| formula | space group | method | result |
|---|---|---|---|
| CaZrO3(010)/Ca4P2O(110) interface | - | r²SCAN+rVV10 with HSE06 band edges | valence-band edge of CaZrO3 above that of Ca4P2O -3.35 eV; conduction-band edge of CaZrO3 above that of Ca4P2O 0.251 eV |
| LaYScAlO6 | #7 | evGW0 from r²SCAN | smallest direct gap from eigenvalue self-consistent GW0 8.09 eV |